Relaxed structures from a DFT study of the reaction NH2N(CH3)2(g) → NH2* + N(CH3)2* (dissociative adsorption; NH2 goes to the In atom and N(CH3)2 to the N atom) at two bonded surface atoms (bare In and bare N) on clean InN(10-10)

They can include metastable forms and reference structures, such as a clean host or a free molecule. Learned potentials proposed many of the starting structures, and made any amorphous part.

A slab (C2H24In48N50), relaxed in r2SCAN+rVV10 with the first 48 atoms held:
124
Lattice="14.1508 0 0 0 11.4112 0 0 0 25" pbc="T T F"
H 0 5.147 6
H 3.538 5.147 6
H 7.075 5.147 6
H 10.613 5.147 6
H 0 10.852 6
H 3.538 10.852 6
H 7.075 10.852 6
H 10.613 10.852 6
H 0 2.487 6.701
H 3.538 2.487 6.701
H 7.075 2.487 6.701
H 10.613 2.487 6.701
H 0 8.193 6.701
H 3.538 8.193 6.701
H 7.075 8.193 6.701
H 10.613 8.193 6.701
In 0 0 7.658
In 3.538 0 7.658
In 7.075 0 7.658
In 10.613 0 7.658
N 0 2.165 7.658
N 3.538 2.165 7.658
N 7.075 2.165 7.658
N 10.613 2.165 7.658
In 0 5.706 7.658
In 3.538 5.706 7.658
In 7.075 5.706 7.658
In 10.613 5.706 7.658
N 0 7.87 7.658
N 3.538 7.87 7.658
N 7.075 7.87 7.658
N 10.613 7.87 7.658
In 1.769 2.853 8.68
In 5.307 2.853 8.68
In 8.844 2.853 8.68
In 12.382 2.853 8.68
N 1.769 5.018 8.68
N 5.307 5.018 8.68
N 8.844 5.018 8.68
N 12.382 5.018 8.68
In 1.769 8.558 8.68
In 5.307 8.558 8.68
In 8.844 8.558 8.68
In 12.382 8.558 8.68
N 1.769 10.723 8.68
N 5.307 10.723 8.68
N 8.844 10.723 8.68
N 12.382 10.723 8.68
N 1.766 2.129 10.693
N 5.317 2.132 10.692
N 8.838 2.134 10.711
N 12.397 2.135 10.714
In 12.385 5.649 10.741
In 1.762 5.653 10.735
In 5.315 5.654 10.734
In 8.841 5.651 10.743
N 1.759 7.831 10.699
N 5.316 7.832 10.698
N 8.841 7.836 10.706
N 12.38 7.833 10.704
In 1.759 11.366 10.727
In 5.314 11.37 10.726
In 8.838 11.366 10.743
In 12.382 11.366 10.741
In 0.023 2.84 11.73
In 7.064 2.847 11.722
In 10.617 2.841 11.698
In 3.541 2.867 11.671
In 3.539 8.519 11.68
In 7.073 8.55 11.702
In 14.147 8.548 11.697
In 10.611 8.553 11.693
N 3.538 10.669 11.716
N 0.001 4.994 11.775
N 3.539 5.022 11.757
N 7.074 5.003 11.782
N 10.613 4.996 11.77
N 0.001 10.705 11.779
N 7.066 10.706 11.788
N 10.61 10.708 11.776
N 3.559 2.112 13.669
N 0.045 2.124 13.828
N 7.069 2.126 13.806
N 10.623 2.12 13.79
N 0.006 7.81 13.782
N 3.545 7.825 13.777
N 7.05 7.833 13.796
N 10.61 7.823 13.778
In 3.519 11.382 13.767
In 0.036 5.641 13.895
In 3.543 5.652 13.879
In 7.035 5.66 13.904
In 10.616 5.666 13.883
In 0 11.381 13.893
In 7.063 11.388 13.899
In 10.608 11.375 13.895
In 8.846 3.015 14.538
In 12.404 3.003 14.546
In 1.772 8.711 14.525
In 5.291 8.747 14.549
In 8.837 8.702 14.539
In 12.385 8.7 14.536
In 1.863 2.938 14.65
In 5.277 2.948 14.644
N 1.789 4.993 14.85
N 8.836 5.037 14.823
N 12.39 5.026 14.826
N 1.793 10.736 14.829
N 8.832 10.722 14.839
N 12.383 10.72 14.838
N 5.287 5.002 14.869
N 5.254 10.78 14.87
H 4.421 0.829 16.164
N 4.419 1.799 16.535
N 3.068 2.263 16.798
H 2.216 0.352 16.929
H 3.779 4.234 16.96
H 4.929 1.769 17.422
C 2.318 1.248 17.549
C 3.19 3.523 17.543
H 2.195 3.94 17.688
H 1.322 1.645 17.755
H 2.815 1.021 18.502
H 3.666 3.345 18.517

A slab (C2H24In48N50), relaxed in r2SCAN+rVV10 with the first 48 atoms held:
124
Lattice="14.1508 0 0 0 11.4112 0 0 0 25" pbc="T T F"
H 0 5.147 6
H 3.538 5.147 6
H 7.075 5.147 6
H 10.613 5.147 6
H 0 10.852 6
H 3.538 10.852 6
H 7.075 10.852 6
H 10.613 10.852 6
H 0 2.487 6.701
H 3.538 2.487 6.701
H 7.075 2.487 6.701
H 10.613 2.487 6.701
H 0 8.193 6.701
H 3.538 8.193 6.701
H 7.075 8.193 6.701
H 10.613 8.193 6.701
In 0 0 7.658
In 3.538 0 7.658
In 7.075 0 7.658
In 10.613 0 7.658
N 0 2.165 7.658
N 3.538 2.165 7.658
N 7.075 2.165 7.658
N 10.613 2.165 7.658
In 0 5.706 7.658
In 3.538 5.706 7.658
In 7.075 5.706 7.658
In 10.613 5.706 7.658
N 0 7.87 7.658
N 3.538 7.87 7.658
N 7.075 7.87 7.658
N 10.613 7.87 7.658
In 1.769 2.853 8.68
In 5.307 2.853 8.68
In 8.844 2.853 8.68
In 12.382 2.853 8.68
N 1.769 5.018 8.68
N 5.307 5.018 8.68
N 8.844 5.018 8.68
N 12.382 5.018 8.68
In 1.769 8.558 8.68
In 5.307 8.558 8.68
In 8.844 8.558 8.68
In 12.382 8.558 8.68
N 1.769 10.723 8.68
N 5.307 10.723 8.68
N 8.844 10.723 8.68
N 12.382 10.723 8.68
N 1.776 2.135 10.711
N 5.303 2.129 10.697
N 8.85 2.132 10.696
N 12.371 2.136 10.713
In 1.775 5.649 10.743
In 5.301 5.653 10.732
In 8.853 5.654 10.733
In 12.383 5.652 10.741
N 1.767 7.831 10.702
N 5.301 7.832 10.699
N 8.853 7.834 10.7
N 12.382 7.835 10.703
In 1.766 11.366 10.737
In 5.301 11.365 10.731
In 8.849 11.368 10.731
In 12.378 11.367 10.74
In 3.552 2.844 11.717
In 7.077 2.848 11.689
In 10.597 2.843 11.725
In 14.149 2.845 11.696
N 7.076 5.003 11.745
In 3.535 8.544 11.695
In 7.076 8.541 11.678
In 0 8.552 11.693
In 10.616 8.558 11.695
N 7.075 10.69 11.74
N 0.003 4.999 11.773
N 3.543 4.998 11.783
N 10.615 4.997 11.772
N 3.535 10.7 11.768
N 10.61 10.714 11.782
N 14.149 10.707 11.773
N 7.089 2.111 13.717
N 3.549 2.117 13.805
N 10.583 2.129 13.825
N 14.146 2.12 13.786
In 7.07 5.662 13.845
N 0 7.823 13.779
N 3.542 7.808 13.781
N 7.073 7.825 13.763
N 10.613 7.832 13.777
In 7.076 11.378 13.824
In 3.586 5.643 13.907
In 0.009 5.667 13.889
In 10.596 5.67 13.884
In 3.529 11.374 13.875
In 10.6 11.383 13.902
In 14.147 11.375 13.891
In 1.771 3.005 14.54
In 12.372 3.011 14.545
In 1.774 8.701 14.536
In 5.308 8.716 14.517
In 8.838 8.711 14.531
In 12.382 8.713 14.537
In 5.346 2.924 14.634
In 8.797 2.987 14.636
N 1.786 5.025 14.835
N 8.833 5.046 14.83
N 12.38 5.032 14.826
N 1.768 10.721 14.838
N 5.311 10.736 14.816
N 8.819 10.734 14.847
N 12.376 10.732 14.84
N 5.346 4.988 14.867
H 7.304 4.156 16.515
H 7.262 0.672 16.613
N 7.487 3.177 16.763
N 6.223 2.485 16.858
H 5.595 0.51 17.164
C 6.502 1.103 17.265
H 5.127 4.17 17.439
H 7.945 3.174 17.679
C 5.329 3.163 17.809
H 4.394 2.602 17.859
H 6.863 1.085 18.303
H 5.779 3.197 18.808

A slab (C2H24In48N50), relaxed in r2SCAN+rVV10 with the first 48 atoms held:
124
Lattice="14.1508 0 0 0 11.4112 0 0 0 25" pbc="T T F"
H 0 5.147 6
H 3.538 5.147 6
H 7.075 5.147 6
H 10.613 5.147 6
H 0 10.852 6
H 3.538 10.852 6
H 7.075 10.852 6
H 10.613 10.852 6
H 0 2.487 6.701
H 3.538 2.487 6.701
H 7.075 2.487 6.701
H 10.613 2.487 6.701
H 0 8.193 6.701
H 3.538 8.193 6.701
H 7.075 8.193 6.701
H 10.613 8.193 6.701
In 0 0 7.658
In 3.538 0 7.658
In 7.075 0 7.658
In 10.613 0 7.658
N 0 2.165 7.658
N 3.538 2.165 7.658
N 7.075 2.165 7.658
N 10.613 2.165 7.658
In 0 5.706 7.658
In 3.538 5.706 7.658
In 7.075 5.706 7.658
In 10.613 5.706 7.658
N 0 7.87 7.658
N 3.538 7.87 7.658
N 7.075 7.87 7.658
N 10.613 7.87 7.658
In 1.769 2.853 8.68
In 5.307 2.853 8.68
In 8.844 2.853 8.68
In 12.382 2.853 8.68
N 1.769 5.018 8.68
N 5.307 5.018 8.68
N 8.844 5.018 8.68
N 12.382 5.018 8.68
In 1.769 8.558 8.68
In 5.307 8.558 8.68
In 8.844 8.558 8.68
In 12.382 8.558 8.68
N 1.769 10.723 8.68
N 5.307 10.723 8.68
N 8.844 10.723 8.68
N 12.382 10.723 8.68
N 1.773 2.133 10.703
N 5.307 2.128 10.698
N 8.837 2.134 10.704
N 12.38 2.128 10.701
In 1.77 5.653 10.737
In 5.308 5.655 10.735
In 8.844 5.652 10.738
In 12.383 5.655 10.74
N 1.767 7.833 10.702
N 5.308 7.835 10.702
N 8.847 7.833 10.701
N 12.383 7.836 10.704
In 1.769 11.366 10.736
In 5.307 11.362 10.734
In 8.844 11.366 10.736
In 12.382 11.36 10.739
In 0 2.845 11.689
In 3.548 2.847 11.704
In 7.063 2.846 11.71
In 10.61 2.845 11.691
In 3.537 8.545 11.692
In 7.078 8.547 11.693
In 0.001 8.55 11.696
In 10.613 8.551 11.696
N 0.002 4.999 11.774
N 3.539 5.002 11.767
N 7.075 5.001 11.767
N 10.614 4.999 11.771
N 0.002 10.704 11.771
N 3.539 10.699 11.763
N 7.075 10.7 11.765
N 10.611 10.705 11.771
N 3.537 2.117 13.766
N 7.065 2.12 13.777
N 10.614 2.116 13.776
N 14.142 2.115 13.773
N 0.006 7.823 13.783
N 3.537 7.821 13.778
N 7.08 7.82 13.777
N 10.611 7.823 13.782
In 0.011 5.668 13.891
In 3.563 5.657 13.881
In 7.056 5.657 13.883
In 10.606 5.668 13.888
In 0.002 11.373 13.886
In 3.538 11.378 13.865
In 7.078 11.379 13.87
In 10.612 11.373 13.887
In 1.768 2.999 14.515
In 8.837 2.999 14.525
In 12.379 3.009 14.539
In 1.774 8.714 14.543
In 5.309 8.708 14.53
In 8.842 8.713 14.543
In 12.383 8.705 14.543
In 5.296 2.94 14.668
N 1.785 5.016 14.838
N 8.836 5.018 14.83
N 12.384 5.028 14.828
N 1.776 10.736 14.839
N 5.308 10.73 14.834
N 8.839 10.734 14.839
N 12.383 10.724 14.829
N 5.31 5.016 14.85
H 4.745 0.482 16.893
H 3.314 1.518 16.923
N 5.156 2.531 16.931
H 4.928 4.504 16.897
H 6.958 1.467 17.015
H 7.11 3.245 17.186
C 4.322 1.392 17.326
H 3.61 3.712 17.383
C 6.52 2.366 17.455
N 4.617 3.752 17.534
H 4.267 1.33 18.418
H 6.495 2.281 18.545
